First-principles data

Task: estimate the r2SCAN result for the 193Ir Mössbauer spectrum of trigonal CsHgIrF6 (P312, no. 149).
Answer: Ir Mössbauer ΔEQ -0.70 mm/s, Vzz(Ir) -4.56 ×10²¹ V/m² and EFG asymmetry (Ir) 0.00

Q: What does r2SCAN give for the 197Au Mössbauer spectrum of monoclinic Y2AuZn (Pm, no. 6)?
A: The Au Mössbauer ΔEQ is 3.06 mm/s, the Vzz(Au) is 28.8 ×10²¹ V/m² and the EFG asymmetry (Au) is 0.05.

Task: estimate the r2SCAN result for the 197Au Mössbauer spectrum of rhombohedral La6Ru2RhAu (R3, no. 146).
Answer: Au Mössbauer ΔEQ -1.79 mm/s, Vzz(Au) -16.9 ×10²¹ V/m² and EFG asymmetry (Au) 0.00

Q: What does r2SCAN+rVV10 give for the 197Au Mössbauer spectrum of monoclinic Ba6AuN3 (P21/m, no. 11)?
A: The Au Mössbauer ΔEQ is 1.69 mm/s, the Vzz(Au) is 15.8 ×10²¹ V/m² and the EFG asymmetry (Au) is 0.21.

Q: What does r2SCAN give for the 197Au Mössbauer spectrum of orthorhombic SmAuAl (Pnma, no. 62)?
A: The Au Mössbauer ΔEQ is 1.11 mm/s, the Vzz(Au) is 9.25 ×10²¹ V/m² and the EFG asymmetry (Au) is 0.91.

Q: What does r2SCAN give for the 197Au Mössbauer spectrum of tetragonal Ag3Au4Sn (I4/mmm, no. 139)?
A: The Au Mössbauer ΔEQ is -0.64 mm/s, the Vzz(Au) is -5.37 ×10²¹ V/m² and the EFG asymmetry (Au) is 0.88.

Q: What does r2SCAN+rVV10 give for the 197Au Mössbauer spectrum of KAuTe2 (P4/mbm)?
A: The Au Mössbauer ΔEQ is 2.85 mm/s, the Vzz(Au) is 26.5 ×10²¹ V/m² and the EFG asymmetry (Au) is 0.29.

Q: What does r2SCAN give for the 193Ir Mössbauer spectrum of tetragonal Hf2Ni3IrSi4 (P-4m2, no. 115)?
A: The Ir Mössbauer ΔEQ is -1.46 mm/s, the Vzz(Ir) is -9.47 ×10²¹ V/m² and the EFG asymmetry (Ir) is 0.00.

Task: estimate the r2SCAN result for the 193Ir Mössbauer spectrum of tetragonal Sr2IrAuC (P4/mmm, no. 123).
Answer: Ir Mössbauer ΔEQ -14.34 mm/s, Vzz(Ir) -93.0 ×10²¹ V/m² and EFG asymmetry (Ir) 0.00

Q: What does r2SCAN give for the 197Au Mössbauer spectrum of Ca5Rh2Au (I4/mcm)?
A: The Au Mössbauer ΔEQ is 0.36 mm/s, the Vzz(Au) is 3.42 ×10²¹ V/m² and the EFG asymmetry (Au) is 0.00.

Q: What does r2SCAN give for the 197Au Mössbauer spectrum of tetragonal HfZr2Au4Sn4 (I-42m, no. 121)?
A: The Au Mössbauer ΔEQ is 0.68 mm/s, the Vzz(Au) is 6.18 ×10²¹ V/m² and the EFG asymmetry (Au) is 0.49.

Task: estimate the r2SCAN result for the 193Ir Mössbauer spectrum of Zr3RhIr2 (Immm).
Answer: Ir Mössbauer ΔEQ 3.41 mm/s, Vzz(Ir) 22.1 ×10²¹ V/m² and EFG asymmetry (Ir) 0.04